Calculated properties

bare W(110) surface, Si atom (bonded to H and 3 Cl) of intact adsorbed SiHCl3, at a coverage of 0.88/nm² / r²SCAN ΔSCF on r²SCAN+rVV10 geometries (remark: not checked against measurements; at best metastable, as a reacted form is lower) / Si 2p3/2 binding energy plus the adsorbate-free surface's work function, minus the 2p3/2 binding energy of Si bonded to H and 3 Cl in gas-phase SiHCl3: -1.58 eV / initial-state part of the Si 2p3/2 shift (relative to Si bonded to H and 3 Cl in gaseous SiHCl3, after adding the adsorbate-free surface's work function): 1.44 eV / final-state (screening) part of the Si 2p3/2 shift (relative to Si bonded to H and 3 Cl in gaseous SiHCl3, after adding the adsorbate-free surface's work function): -3.02 eV
dissociative electron attachment to gas-phase Ir(CO)(NO) forming NO⁻ and Ir(CO) / CCSD(T)//ωB97X-D3(BJ) (remark: not checked against measurements; some of this molecule's thresholds have a large triples correction) / thermodynamic threshold (T = 0 K): 2.60 eV
wurtzite GaN alloyed with Sc at 25% of the cation sites, (0001) epitaxial film, +1% biaxial strain, alloy modeled by one Ga36Sc12N48 SQS / GGA-PBEsol (remark: the same calculation in r2SCAN+rVV10 missed its lab check) / optical dielectric constant normal to the c-axis: 6.21 / high-frequency dielectric constant parallel to the c axis: 6.39
elementary step CH3C(CH)CH2* → CH3C(CH)CH* + H* at the Al/Sc-terminated (111) surface of Al3Sc / rev-vdW-DF2 / length of the breaking C-H bond in the transition state: 1.53 Å / ν‡ (magnitude of the imaginary frequency, fixed slab): 831 cm⁻¹ / net Bader charge on the adsorbate in the activated complex: -2.32 e / ZPE difference between transition state and initial state: -0.14 eV
the aqueous equilibrium [Ge(OH)5]⁻ + H2O2 ⇌ [Ge(HO2)(OH)4]⁻ + H2O, ligand, in any protonation state: peroxide / ωB97M-V/C-PCM//B3LYP-D4 with no outer waters (remark: not checked against measurements, and ωB97M-V/SMD's mean absolute error on binding constants is 8.1 log units) / decadic logarithm of Keq at 25 °C: 2.8
Au (space group #225) / HSE (remark: not checked against measurements) / total Fermi surface area, summed over both spins: 35.7 Å⁻² / vF (Fermi-surface average): 16.6 ×10⁵ m/s / Fermi-level DOS per atom: 0.234 states/(eV atom)
InF3 in its bulk form (space group R-3c), etch reaction InF3(s) + 2 Hacac(g) → InF(acac)2(g) + 2 HF(g) / rev-vdW-DF2//r²SCAN+rVV10 (remark: only r2SCAN+rVV10 has a lab check's verdict) / overall ΔE per removed atom: 1.89 eV
Ti vacancy on Al/Ti-terminated Cmmm Al2Ti(010), ideal cleavage, energetically preferred termination, b > a / GGA-PBEsol (remark: the same calculation in r2SCAN missed its lab check on pure metals' adatoms; uses lower magnetic states in which it wasn't relaxed) / hopping barrier along [100]: 2.65 eV / Q∥ (E_f + Em) for diffusion parallel to [100], stoichiometric crystal at 300 °C: 3.03 eV / diffusion barrier Em perpendicular to [100]: 2.63 eV / diffusion activation energy normal to [100], including the defect formation energy, for the stoichiometric crystal at 300 °C: 3.00 eV
η-MgZn2, DFT-r2SCAN optimised crystal structure / LAK / vF (Fermi-surface average): 9.09 ×10⁵ m/s
CoCp(CO)2 adsorbed on AlN(0001), with NH2 on three in four of the top Al atoms and NH3 on the rest, molecular adsorption, coverage 1.00 nm⁻² / RPBE-D3//r²SCAN+rVV10 (remark: not checked against measurements; the slab has an unscreened polarization field) / E_ads (negative for stable adsorption): -0.58 eV
bixbyite In2O3 (space group Ia-3), Rh on In's site, S6-symmetric In site, neutral / r²SCAN / distance between Rh and its 6 nearest O neighbours: 2.08 Å / Rh–O bond-stretching force constant (6 nearest O neighbours): 5.7 eV/Å²
polar orthorhombic (Pca21) ZrO2 with uncompensated vacancies on 1.56% of the O sites, stress-free, Zr32O63 cell, lowest unconstrained path found for polarization reversal in 32 formula units / DFT-LDA (remark: not checked against measurements; a path that begins at a vacancy wasn't tried) / energy barrier for polarization reversal: 36.3 meV per formula unit
alpha-quartz SiO2, missing O atom complexed with a substitutional Sn impurity at the Si site (v(O)–Sn(Si)), charge -1, spin 1/2, about C1 symmetry, nucleus: Sn with 3 O at 2.02 to 2.04 Å, part of the defect and with the most spin / r²SCAN on HSE06 geometries (remark: the isotropic part lacks core polarization) / isotropic component of the tin-119 hyperfine tensor: -8244 MHz / anisotropic part (A∥ − a)/2 of the ¹¹⁹Sn hyperfine interaction: -215 MHz
wurtzite Al0.67Sc0.33N alloyed with La at 8.33% of the cation sites, (0001) epitaxial film, +3% biaxial strain, alloy modeled by one Al28Sc16La4N48 SQS / r²SCAN+rVV10 / density: 3.743 g cm⁻³ / effective polar phonon frequency normal to the c axis: 516 cm⁻¹ / effective polar phonon frequency along the c axis: 393 cm⁻¹
gaseous AlCpCl, name: chloro(cyclopentadienyl)aluminium / binary-encounter-Bethe (BEB) theory on Hartree-Fock orbitals with an ωB97M-V threshold (remark: not checked against measurements) / total electron ionization cross section at 8 eV: 0.222 Å² / total electron ionization cross section at 10 eV: 0.718 Å² / total electron ionization cross section at 12 eV: 1.71 Å² / total electron ionization cross section at 15 eV: 3.68 Å² / total electron ionization cross section at 20 eV: 7.25 Å² / total electron ionization cross section at 30 eV: 12.3 Å²
VN (space group #187), substitutional Cu impurity at the vanadium site (Cu(V)) / PBEsol on r²SCAN geometries (remark: not checked against measurements) / solution energy of Cu relative to bulk Cu and bulk V: 4.73 eV